First-principles data

K2TaRuO6 (Fm-3m) by MACE-MPA-0 (machine-learned potential) -> ΔH_f -2.07 eV/atom
K6B2Sb2AsP (P1) by SevenNet-l3i5 (machine-learned potential) -> ΔH_f -0.27 eV/atom
SrPd2Ga (R-3m) by DFT-LDA -> ΔH_f -0.70 eV/atom
Cd4S2SeTe (Amm2) by PET-OMat-S+D3(BJ) (machine-learned potential) -> ΔH_f -0.54 eV/atom
KMgAuSe2 (P2/c) by SevenNet-l3i5 (machine-learned potential) -> ΔH_f -0.96 eV/atom
SrCa2SSe2 (Immm) by r2SCAN+D3(BJ) (remark: doubtful: it includes the strain energy of another functional's geometry) -> ΔH_f -2.42 eV/atom
MgNiP (P4/nmm) by DFT (PBEsol) -> ΔH_f -0.65 eV/atom
CuHg2AlTe4 (Cm) by HSE06 hybrid DFT -> ΔH_f -0.36 eV/atom
LaSrSb2As2 (Amm2) by MACE-MPA-0 (machine-learned potential) -> ΔH_f -0.84 eV/atom
MoCu4Al (Cmmm) by DFT (PBEsol) -> ΔH_f 0.03 eV/atom
La2Ni2I (P-6m2) by HSE06 hybrid DFT (remark: doubtful: it includes the strain energy of another functional's geometry) -> ΔH_f -0.79 eV/atom
HfSnZrSe5Te (Cm) by r2SCAN meta-GGA (remark: doubtful: it includes the strain energy of another functional's geometry) -> ΔH_f -1.07 eV/atom
BaCuO2 (Cmcm) by DFT-LDA (remark: doubtful: it includes the strain energy of another functional's geometry) -> ΔH_f -1.95 eV/atom
FrRbTiCl6 (F-43m) by r2SCAN meta-GGA -> ΔH_f -2.12 eV/atom
BeAg2SiS4 (I-4) by PET-OMAD-S (machine-learned potential) -> ΔH_f -0.58 eV/atom
Zr4Si3GeTe2Se2 (Fmm2) by r2SCAN meta-GGA -> ΔH_f -1.04 eV/atom